1. TaN (space group P-6m2), solute Ag atoms, rich limits from the elemental reference phases or the onset of spontaneous vacancy formation, neglecting secondary compound phases: r2SCAN (remark: this method missed its lab check) equilibrium activation energy of diffusion by Ta vacancies, from its most stable site (Ta-rich) 6.12 eV, equilibrium activation energy of diffusion by Ta vacancies, from its most stable site (N-rich) 3.46 eV